First-principles data

According to r²SCAN with the coupling to phonons, SmPd2Al3 (P6/mmm) has a r2SCAN electronic specific heat coefficient γ, including any spin-orbit correction of 7.92 mJ/(mol K²).

At the Eliashberg theory (on r²SCAN's linear response, with PBEsol's spin-orbit correction) level, In2 Ir3 Zr2 (R-3m, No. 166) shows a r2SCAN electronic specific heat coefficient γ, including any spin-orbit correction of 5.18 mJ/(mol K²), an anisotropic Eliashberg Tc with the r2SCAN functional (incl. SOC correction, if any) of 0.0 K, an EPC constant λ (r2SCAN, SOC-corrected where applicable) of 0.16, an isotropic Eliashberg T_c (r2SCAN, SOC-corrected where applicable) of 0.0 K, a λ × mean-squared phonon energy of 39.9 meV² and an ω_log (r2SCAN, with any SOC correction) of 12.7 meV.

At the Eliashberg theory (on r²SCAN's linear response, with PBEsol's spin-orbit correction) level, Au4 Ba3 Sn4 (Immm, No. 71) shows a r2SCAN electronic specific heat coefficient γ, including any spin-orbit correction of 26.71 mJ/(mol K²), an anisotropic Eliashberg Tc with the r2SCAN functional (incl. SOC correction, if any) of 2.2 K, a total EPC strength of 0.71, a superconducting critical temperature T_c from the isotropic Eliashberg equations of 1.8 K, a r2SCAN Fermi-surface spread of the superconducting gap Δ_k, including any spin-orbit correction of 56 % and a r2SCAN London penetration depth λ_L in the clean limit, including any SOC correction of 80 nm.

At the r²SCAN with the coupling to phonons level, indium(I) sulfide (In2S) (R-3m, No. 166) shows a r2SCAN electronic specific heat coefficient γ, including any spin-orbit correction of 4.19 mJ/(mol K²).